Computed values

MoPt3Pd3, (0001) film, about 9 Å thick (on the ordered crystal's own axes) by DFT-r2SCAN -> workfunction 5.22 eV
CaMnSb2 (101) [P4/nmm, tetragonal], 7.9 Å film by DFT-HSE06 (remark: not the ground state) -> computed band-gap energy 0.00 eV
Mg2Zn3S5 [Imm2, orthorhombic], Cl_S center (next to 3 Mg and 1 Zn), 1 in 15 by DFT-PBEsol -> computed largest gap near EF 2.191 eV, computed HOMO-LUMO energy gap ΔEHL 0.000 eV
Rh3CoGa4 (110) [P4/mmm, tetragonal], 6.3 Å film by DFT-PBEsol -> magnetic moment 0.03 μ_B/atom
MnGa4 [R-3m, rhombohedral], Cu_Mn center, 1 in 6 by DFT-r2SCAN -> electronic DOS in a window of about ±0.4 eV centered on the Fermi energy 0.353 states/eV per atom, spin polarization ratio near the Fermi energy 15.19 %, total magnetic moment per cell 3.478 μB, largest on-site spin moment 2.327 μB
B11 TiAu [P4/nmm], W substituting for Au, 1 in 16 by r2SCAN+SOC -> electronic DOS in a window of about ±0.4 eV centered on the Fermi energy 0.637 states/eV per atom
LaIrSn [P31m], Zn substituting for Sn, 1 in 9 by r2SCAN+SOC -> electronic DOS in a window of about ±0.4 eV centered on the Fermi energy 0.585 states/eV per atom
NaLi2Lu3Rh3Sb3 [Imm2, orthorhombic] by SevenNet-0 (machine-learned potential) -> Voigt–Reuss–Hill shear modulus 18.14 GPa, Young's modulus (Voigt–Reuss–Hill average) 51.37 GPa, max. Γ phonon freq. (computed cell) 345.3 cm^-1, energy of mixing ΔE_mix (reference states: LiLuRhSb and NaLuRhSb, both in space group F-43m) -0.223 meV per atom, Voigt-Reuss-Hill Poisson ratio ν_VRH 0.416, longitudinal sound velocity vl (polycrystalline) 3.680 km/s